Calculated properties

- Ti2CTe2 [I4/mmm], P on the Te site, 1 in 10: rVV10 substitution energy E_sub 0.2 eV
- hafnium vanadium titanium silicide (Hf2VTiSi4) [Pm], Mo on the vanadium site, 1 in 4: PET-OMat-S (machine-learned potential) substitution energy E_sub 0.1 eV
- rock-salt PbTe [Fm-3m], Se substituting for Te, 1 in 16: revTPSS (remark: doubtful: it includes the strain energy of another functional's geometry) substitution energy E_sub -0.2 eV
- Cs2AgAlCl6 [Fm-3m], Ge substituting for Al, 1 in 4: MACE-MPA-0 (machine-learned potential) substitution energy E_sub 2.5 eV
- zinc-blende ZnS [F-43m], As substituting for S, 1 in 16: PBE+D3(BJ) (remark: doubtful: it includes the strain energy of another functional's geometry) substitution energy E_sub 2.9 eV
- CSi3 [Pm], As on the Si site (site 9 of 9), 1 in 18: MACE-MPA-0 (machine-learned potential) substitution energy E_sub 1.1 eV
- Y2Sc3GaN6 [P3m1], Sr substituting for Y (site 2 of 2), 1 in 8: PET-OMat-S+D3(BJ) (machine-learned potential) substitution energy E_sub 3.6 eV
- tungsten ruthenium oxide (WRuO4) [P-421m], F on the O site (next to 2 Ru and 1 W), 1 in 16: LDA (remark: doubtful: it includes the strain energy of another functional's geometry) substitution energy E_sub 0.8 eV
- Cd2Hg2S3Se [R3m], In substituting for Hg (next to 3 S and 1 Se), 1 in 8: PET-MAD-S 1.6 (machine-learned potential) substitution energy E_sub -1.1 eV
- zincblende aluminum arsenide [F-43m], Sb on the As site, 1 in 16: PET-OMat-S (machine-learned potential) substitution energy E_sub 0.9 eV
- ordered Sc2S1.5Se1.5, Cd on the Sc site (next to 4 S and 2 Se) in a sheet, 1 in 8: PBE substitution energy E_sub 4.2 eV
- rubidium chloride [R-3m], Se on the Cl site, under +1% of biaxial strain in the (111) plane, 1 in 16: PBE substitution energy E_sub 3.3 eV
- 1T-titanium diselenide, As on the Se site, 1 in 18: LDA (remark: doubtful: it includes the strain energy of another functional's geometry) substitution energy E_sub 1.4 eV
- ordered Ge0.5SiSn0.5C [P3m1], N on the C site (next to 3 Si and 1 Sn), 1 in 8: r²SCAN (remark: doubtful) substitution energy E_sub -0.6 eV
- HfOs2 Laves phase, Ta on the Hf site, 1 in 12: PW91 (remark: doubtful: it includes the strain energy of another functional's geometry) substitution energy E_sub 1.0 eV
- intermetallic TiTaRe2 [Fm-3m], W on the Ti site, 1 in 8: PBE substitution energy E_sub 0.5 eV